Simulation summary

When triclinic CH₂N₄ (P1) is calculated with rev-vdW-DF2, the V/N is 10 A^3/atom. We ran OFR2 on Ba2Y2Sn2O (I4/mmm) and found that its R at 589 nm is 43.60 %, its refractive index n (λ = 589 nm) is 3.034, its imaginary part of the refractive index at 589 nm is 2.290, its refractive index n (λ = 193 nm) is 1.050 and its imaginary part of the refractive index at 193 nm is 1.929. We ran DFT-LDA on tetragonal Ta-Mn-Pt compound TaMnPt₂ (I4/mmm) and found that its E_f is -0.5 eV/atom. We ran DFT (PBEsol) on trigonal BaHfTa₂O₈ (barium hafnium tantalum oxide) (P-3m1) and found that its V/N is 18 A^3/atom. We ran DFT (PBEsol) on trigonal Rh-Au compound Rh₂Au (P-3m1) and found that its C13 is 155.9 GPa, its C33 is 373.8 GPa, its C44 is 78.54 GPa, its Poisson's ratio from the Hill-averaged bulk and shear moduli is 0.325, its polycrystalline P-wave velocity is 4.921 km s⁻¹ and its S-wave velocity of the polycrystalline material is 2.506 km s⁻¹. When monoclinic InGa₅P₂As₄ (Pm) is calculated with HSE06 hybrid DFT, the computed E_g is 1.3 eV. When rhombohedral KNaSr₂Cl₆ (potassium sodium strontium chloride) (R3) (under biaxial strain of -2.4% in the (10-10) plane) is calculated with DFT (PBEsol), the computed E_g is 5.2 eV. We ran DFT (PBEsol) on tetragonal RbAuC₂ (rubidium gold carbide) (P4₂/mmc) (remark: doubtful) and found that its hole effective mass (harmonic mean over directions) is 0.677 m0. When trigonal PbNi₂F₆ (lead nickel fluoride) (P-31m) is calculated with SevenNet-l3i5 (machine-learned potential), the bulk modulus K is 75 GPa. We ran DFT-LDA on BaSrH2Br4 (P1) (P1 order with 67% unlike pairs) (remark: doubtful: it includes the strain energy of another functional's geometry) and found that its E_f is -2.0 eV/atom. We ran N12 on trigonal Cd₃Zn₃S₂Se₄ (P3m1) and found that its V/N is 24 A^3/atom. When tetragonal Mn-Fe-Pt-Ni compound Mn₄FePtNi₄ (P4/m) is calculated with DFT (PBEsol), the min. optical phonon freq. at Γ (imag. as negative) is 87.71 1/cm.